A Sn atom (in C4H13N2OSn; bonded to 2 N and O, and to 3 O of the surface) of the adsorbed product of the step O-Sn(NMe2)3* + H2O → O-Sn(NMe2)2(OH)* + HNMe2 (earlier: Sn(NMe2)4 binds at O-H and loses NMe2 as HNMe2) on (010)-oriented β-Ga₂O₃ with a hydroxylated surface (terminal OH: 5.8 × 10¹⁴ cm⁻², bridging OH: 5.8 × 10¹⁴ cm⁻²) (surface concentration Γ = 0.73 nm⁻²) was studied in PBEsol ΔSCF on r²SCAN+rVV10 geometries (remark: its lab check passed, but had no case like this; its calibration, in a metal, may not carry over; the product may have lower forms), where its BE(Sn 3d5/2) relative to E_vac of the surface prior to adsorption (single-line experimental calibration) equals 491.40 eV.